DFT results

| formula | symmetry | system | functional | remark | result |
|---|---|---|---|---|---|
| monoclinic Hg2PbSe4Zn | #6 | - | PBEsol+D3(BJ) | doubtful: it includes the strain energy of another functional's geometry | E_f -0.2 eV/atom |
| 3R-molybdenum(IV) selenide | - | +1.5% axial strain along [1-100] at fixed cross-section | GFN1-xTB (tight binding) | - | strain-induced change in total energy 1.749 meV/atom; uniaxial stress (+ tensile, − compressive) 1.814 GPa |
| tetragonal magnesium indium selenide | #97 | - | r²SCAN | - | E_f -0.7 eV/atom |
| tetragonal Cu2Sc3Zn | #123 | - | r2SCAN+D3(BJ)-ATM | - | DOS within ~0.2 eV of E_F 0.623 states/eV per atom |
| orthorhombic CaO2Zn | #62 | - | PBEsol+D3(BJ) | doubtful | hole eff. mass (directional harmonic avg.) 1.338 m_0 |
| rhombohedral AuCu2Ni | #160 | - | r²SCAN | - | frequency of the lowest Γ-point optical mode (negative values denote imaginary frequencies) 61.18 cm⁻¹ |
| monoclinic AgAu2C6LiNa2 | #5 | - | HSE06 | - | E_f 0.3 eV/atom |
| rhombohedral magnesium carbodiimide | #166 | shear strain of +2.25% between the [11-20] and [1-100] directions | LDA | - | orientationally averaged electronic relative permittivity ε_r,∞ 3.363; direction-averaged n(0) 1.834 |
| monoclinic CdHgS3SeZn2 | #6 | (001) biaxial strain, ε = +2.4% | RS-DDH | - | calculated band gap 1.6 eV |
| hexagonal AlCHfTa | #187 | - | LAK | - | DOS within ~0.2 eV of E_F 0.315 states/eV per atom |
| In3N2P | P3m1 | +2% uniaxial strain along [11-20] | mBEEF | - | DOS within ~0.4 eV of E_F 0.062 states/eV per atom |
| MnP-type PdSi | Pnma | -3.6% biaxial strain in the (100) plane | optB88-vdW | - | DOS within ~0.2 eV of E_F 0.266 states/eV per atom |
| Mg2InGa3O8 | R-3m | - | PET-OMAD-S (machine-learned potential) | - | elastic constant C44 42.61 GPa; ν_VRH 0.345; aggregate compressional wave velocity V_P 6.592 km s⁻¹; transverse sound velocity v_t of the polycrystalline aggregate 3.210 km s⁻¹; elastic Debye temperature θ_D 482.1 K |
| HfSc3Ir2 | Fmm2 | - | PBEsol | - | elastic Debye temperature θ_D 193.2 K |
| L12 Ir3Ti | - | - | PBEsol+DMFT | - | largest paramagnetic-state d-shell local moment at long times 0.061 μ_B; largest instantaneous d-shell moment m_inst 1.565 μ_B; quasiparticle mass enhancement 1.015 |
| tetragonal CdIn2LaZn | #119 | - | PBEsol | - | E_f -0.3 eV/atom |